Crystal	Symmetry	Case	Theory	Formation enthalpy [eV atom⁻¹]	expt.
La4CuP4O	Cm	-	r2SCAN+rVV10	-1.83	-
VCr3Ni3	P21/m, No. 11	spin-unpolarized	r2SCAN	0.06	-
Bi2SnO6	Pna21, No. 33	-	r2SCAN	-1.33	-
SrLa2CuO5	C2/m, No. 12	-	r2SCAN	-2.91	-
Zn3CoTe5	Pmn21, No. 31	-	r2SCAN+rVV10	-0.37	-
Ni3BiN	I4/mmm, No. 139	-	r2SCAN+rVV10	0.03	-
Ca2Y2MnFeZr2O12	Cc	-	r2SCAN	-3.21	-
W3Ni	Pbcm, No. 57	-	r2SCAN	0.01	-
In3SbS4	P21/m, No. 11	-	r2SCAN	-0.64	-
ScPt	Cmcm	-	r2SCAN	-1.28	ScPt (phase not stated): formation enthalpy = -209.6 kJ/mol (298 K, high temperature calorimetry)
Ir2Si3	Cmc21, No. 36	-	r2SCAN	-0.50	-
Cr6Se2S7	Pca21, No. 29	-	r2SCAN+rVV10	-0.97	-
Ti3Mo	R-3m, No. 166	-	r2SCAN	-0.02	-
Li4Lu7HfTa4O23N	P1, No. 1	-	r2SCAN	-3.32	-
MgNb2O4	Pnnm, No. 58	spin-unpolarized	r2SCAN	-2.75	-
Fe2Ga2Ge3	I4/mmm	-	r2SCAN	0.26	-